hybrid DFT (HSE06) predicts that scrutinyite-type tin(IV) oxide(010) (top layer 2 O, then Sn, from the bulk band edges) has an ionization potential (IP) of 8.75 eV. As measured, SnO2 (P42/mnm) has an ionisation energy of 7.9 eV (valence band maximum relative to vacuum).
r2SCAN+rVV10 predicts that Ba2TiS4(010) (Pnma, #62) (top layer S, then Ba2TiS2) has a shift of the outer S atoms toward the vacuum, relative to the slab midplane of -0.11 Å.
DFT (r2SCAN) predicts that YWN3(11-1) (C2/c, #15) (top layer W, then YN) has a shift of the outer W atoms toward the vacuum, relative to the slab midplane of 0.22 Å.
r2SCAN with HSE06 band edges gives Cr on Ag's site in Ag10Si3S11 (P-1) (site 2i at 0.01 0.27 0.31, in the growth that favours it most) a formation energy with the Fermi level at midgap of 1.54 eV.
r2SCAN+rVV10 gives PuBr2F (P63/mmc) a distance between the nearest plutonium and fluorine atoms of 2.37 Å and a distance between the nearest plutonium and bromine atoms of 3.07 Å.
hybrid DFT (HSE06) gives CaMoF6(0001) (R-3, #148) (top layer Ca, then 3 F, from the bulk band edges) an ionization potential (IP) of 7.64 eV.
r2SCAN+rVV10 gives the (010) surface of Y6GaTe5 (C2/m) (ending in Te over Te and 2 Y) a directionally averaged tensile surface stress of 0.9 N/m.
hybrid DFT (HSE06) predicts that a pair made of a S-for-O substitution and a S-for-O substitution in α-quartz silicon(IV) oxide (remark: S_O(+2) may not be converged; the host may rearrange around S_O(+2)) has a binding energy of the complex for p-type limit, EF = Ev (energy released on pairing) of 0.70 eV.
DFT (r2SCAN) gives copper silver sulfide(001) (Pnma, #62) (top layer S, then Ag) a calculated surface band gap of 0.65 eV.
r2SCAN with HSE06 band edges predicts that Sc on Be's site in Be2PN3 (Cmc21) (in the growth that favours it most) (remark: further charges may be stable) has a defect formation energy of the +1 charge state for EF at the valence band edge of 0.02 eV, a defect formation energy of the 0 charge state for EF at the valence band edge of 5.14 eV and a defect formation energy of the -1 charge state for EF at the valence band edge of 10.23 eV.
hybrid DFT (HSE06) predicts that Nd on Hg's site in Ag2HgSnSe4 (Pmn21) (remark: 4f levels left out) has a (+/0) charge transition level above the VBM of 0.47 eV and a (+/0) charge transition level below the CBM of 0.00 eV.
DFT (r2SCAN) gives CsK2(10-11) (P6_3/mmc, #194) (top layer a half layer of K, then 2 K) a work function φ of 2.16 eV.
r2SCAN with HSE06 band edges gives a C-for-N substitution in L-Mg2NF (remark: further charges may be stable) a (+/0) charge transition level above the VBM of 0.90 eV, a (+/0) charge transition level below the CBM of 2.71 eV, a (0/−) charge transition level above the VBM of 1.82 eV and a (0/−) charge transition level below the CBM of 1.78 eV.
hybrid DFT (HSE06) gives BiB2O4F(0001) (P3_2, #145) (top layer O, then 2 O, from the bulk band edges) an ionization potential (IP) of 7.34 eV.
hybrid DFT (HSE06) predicts that a pair made of a Cd-for-In substitution and a Se-for-P substitution in zinc-blende indium monophosphide (F-43m, #216) has a net magnetic moment of the defect with charge 0 of 0 μB.
hybrid DFT (HSE06) gives F vacancy in SrSnF6 (Fm-3m) a (+/0) charge transition level above the VBM of 5.28 eV, a (+/0) charge transition level below the CBM of 2.82 eV, a (0/−) charge transition level above the VBM of 6.33 eV and a (0/−) charge transition level below the CBM of 1.76 eV.
DFT (r2SCAN) predicts that the (210) surface of NdN (Fm-3m) (ending in NdN over NdN, from the bulk band edges) (remark: 4f levels left out) has an ionization potential (IP) of 3.11 eV.
r2SCAN+rVV10 gives B2 caesium iodide(100) (top layer a half layer of I, then Cs) a surface energy γ of 0.34 J m-2.
hybrid DFT (HSE06) predicts that Ge vacancy in Mg2GeS4 (Pnma) (remark: further charges may be stable) has a (2−/4−) charge transition level above the VBM of 2.80 eV and a (2−/4−) charge transition level below the CBM of 0.69 eV.
r2SCAN with HSE06 band edges predicts that Nb2NiRuSn2 (I-42d, #122) has a p-type pinning level above the valence band edge of 0.39 eV and an EC − EF at the n-type dopability limit of -0.36 eV.
hybrid DFT (HSE06) gives MgAlF5(101) (Immm, #71) (top layer a half layer of AlF2, then F, from the bulk band edges) an electron affinity of 1.49 eV.
hybrid DFT (HSE06) gives AgAsSeO6(10-10) (P312, #149) (top layer Se, then 2 O, from the bulk band edges) an ionization potential (IP) of 7.39 eV.
hybrid DFT (HSE06) gives an Al-for-Sn substitution in tetragonal strontium tin oxide (I4/mcm, #140) (remark: further charges may be stable) a (0/−) charge transition level above the VBM of 0.78 eV and a (0/−) charge transition level below the CBM of 2.70 eV.
r2SCAN+rVV10 with HSE06 band edges predicts that interstitial H in RhGeTe3 (R-3) has a (+/0) charge transition level above the VBM of 0.34 eV, a (+/0) charge transition level below the CBM of 0.26 eV, a (0/−) charge transition level above the VBM of 0.43 eV and a (0/−) charge transition level below the CBM of 0.17 eV.